Task: estimate the HSE06 result for neutral yttrium on the silver site (Y_Ag) (site 1 of 3) in YAg₉Bi₂ in C2/m, no. 12 (supercell of 36 atoms).
Answer: average DOS within approximately ±0.4 eV of the Fermi level 0.383 states/eV per atom

Task: estimate the BLYP result for a lead-for-silicon substitution (Pb_Si) (9-fold site) in tetragonal pentatantalum trisilicide (Pb doping level: 16.7%).
Answer: average DOS within approximately ±0.4 eV of the Fermi level 0.406 states/eV per atom

Q: What does optB86b-vdW give for Zr₈Ge₂C₃N₃ in P3̄m1, no. 164?
A: The average DOS within approximately ±0.4 eV of the Fermi level is 0.308 states/eV per atom.

Q: What does r2SCAN give for a titanium-for-vanadium substitution (Ti_V) (9-fold site) in V₃Al in P4/mmm, no. 123 (substituted fraction x = 1/24)?
A: The average DOS within approximately ±0.4 eV of the Fermi level is 0.793 states/eV per atom.